First-principles data

With PBEsol on HSE06 geometries, we obtain for a substitutional Fe impurity at the Ga site neighboring a substitutional B impurity at the Ga site in gallium mononitride (charge 0, spin 5/2, about C1 symmetry, nucleus: Ga with 4 N at 1.95 to 1.96 Å, 3.21 Å from the atom with the most spin) (remark: the isotropic part lacks core polarization) an isotropic ⁶⁹Ga hyperfine coupling a of 9.57 MHz and an axial ⁶⁹Ga hyperfine coupling b (A∥ = a + 2b) of 1.20 MHz.
With hybrid DFT (HSE06), we obtain for Sn on Ga's site next to interstitial O in β-Ga2O3 in C2/m (charge 0, spin 1/2, on the Ga site with 6 O at a mean 2.00 Å, about C1 symmetry, nucleus: Ga with 6 O at 1.93 to 2.10 Å, 2.77 Å from the atom with the most spin) (remark: this charge is never the stable one; the isotropic part lacks core polarization) an isotropic ⁶⁹Ga hyperfine coupling a of -16.7 MHz and an axial ⁶⁹Ga hyperfine coupling b (A∥ = a + 2b) of -0.37 MHz.